Computed values

Ba3AlO5 in I4/mcm, tetragonal
functional: r²SCAN
mass per unit volume: 5.66 g/cm³
energy above the convex hull of competing phases: 55 meV/atom
atomization energy per atom: 5.50 eV per atom
total DOS at the Fermi energy: 0.51 per eV per atom

BiScHfGeSe6 in Pmn21
functional: r2SCAN+D4
mass per unit volume: 6.13 g/cm³
energy above the convex hull of competing phases: 25 meV/atom

Cu3Hg2Al3Te8 in P-4, tetragonal
functional: r²SCAN
mass per unit volume: 6.01 g/cm³
energy above the convex hull of competing phases: 9 meV/atom
atomization energy per atom: 2.96 eV per atom

double perovskite Sr2CaIrO6
functional: r²SCAN
mass per unit volume: 6.07 g/cm³
energy above the convex hull of competing phases: -42 meV/atom
atomization energy per atom: 5.35 eV per atom